Task: estimate the PBEsol+D3 result for CdAg2SiSTe3 [Cm] (Cm-type order, 50% pairs of dissimilar atoms) (remark: doubtful: it includes the strain energy of another functional's geometry).
Answer: E_rel (reference: Cm ordering, 67% unlike pairs) 6.630 meV/atom

Task: estimate the vdW-DF-cx result for GaMn2Ta [P4/mmm].
Answer: DOS near E_F (about ±0.2 eV) 0.669 states/eV per atom, ⟨v_F⟩ 2.485 10⁵ m/s, spin polarization near E_F -63.55 % and maximum atom-resolved spin moment 1.233 Bohr magnetons

Task: estimate the GW (G0W0@r²SCAN) result for YAuOS [Cmme] (+2% biaxial strain in the (001) plane, other dimensions held).
Answer: calculated lowest direct band-gap energy E_dir 1.099 eV

Q: What does LDA give for NbPt2S4Se2 [C2/m] (at 6 GPa)?
A: The DOS near E_F (about ±0.2 eV) is 0.488 states/eV per atom.

Task: estimate the HSE06 result for VZnCd2Al3 [C2/m].
Answer: DOS near E_F (about ±0.2 eV) 0.257 states/eV per atom

Task: estimate the r²SCAN-L result for CuNiF6 [R-3].
Answer: DOS near E_F (about ±0.2 eV) 0.340 states/eV per atom, spin polarization near E_F -100 % and maximum atom-resolved spin moment 0.910 Bohr magnetons

Q: What does TPSS give for 4H-Ge (sheared by +4.5% between the [11-20] and [1-100] axes)?
A: The energy difference ΔE with respect to the unstrained lattice is 6.915 meV/atom and the shearing stress (τ) is 2.064 GPa.

Task: estimate the r2SCAN result for CsRbK2Ca4P4 [I4mm].
Answer: m_e* 0.31 mₑ

Task: estimate the MACE-MPA-0+D3(BJ) (machine-learned potential) result for PtSnSSe3 [Pm].
Answer: E_form -0.41 eV per atom

Q: What does r2SCAN give for W3TaC2N2 [Cm]?
A: The volume per atom is 10.5 A^3/atom.

Q: What does MS-PBEl give for HfTiCN [R3m]?
A: The DOS near E_F (about ±0.2 eV) is 0.286 states/eV per atom and the ⟨v_F⟩ is 6.907 10⁵ m/s.

Q: What does PBEsol give for CaGa2GeO6 [R-3]?
A: The m_e* is 0.35 mₑ.